DFT results

We ran r2SCAN on r2SCAN+rVV10 geometries on a surface O atom (bonded to 3 Y, and to Hf of the adsorbate; 0.3 Å below the adsorbate-free surface's top heavy atom; one of 3 alike) beside reacted HfCl4 (split into Cl3Hf (on O and Y) and Cl (on Y)) on Y₂O₃(111) (bixbyite, clean surface) (θ = 0.52 nm⁻²) (remark: other products may be lower) and found that its Bader charge of O (ground state) is -1.39 e, its Bader charge of O (with the core hole, counting its charge) is -0.83 e and its range of the initial-state O 1s shifts over the like atoms (highest less lowest) is 0.37 eV. When a freestanding 1.56-nm-diameter nanowire oriented along the [001] direction of ZrSi₂ in Cmcm (42 atoms per unit cell, composition Zr₁₄Si₂₈) is calculated with PBEsol + non-self-consistent spin-orbit coupling on rescaled r2SCAN geometries (remark: partly reconstructed from the ideal cut), the density of states at the Fermi level is 0.556 states/(eV atom). When the point defect Pd_Y in rhombohedral YOF (each chemical potential set to the energy per atom of the pure element) is calculated with HSE (remark: a hybrid suits this metal reservoir poorly; not checked against measurements), the formation energy with Fermi level at valence band top (charge -3) is 21.59 eV. When a free-standing (111) film of 5 cation layers cut from polar orthorhombic (Pca21) HfO2 (polar axis c, with 1 × (O²⁻ added on the positive face and O²⁻ taken off on the negative face) per 45 Å² cell) is calculated with r2SCAN+rVV10 (remark: not checked against measurements; includes the effect of the field from its faces' net charge), the excess stress per face along the cell's 7.11 Å edge (positive if tensile) is 5.80 N/m and the magnitude of the shear excess stress per face along the cell's 7.11 Å edge is 0.35 N/m.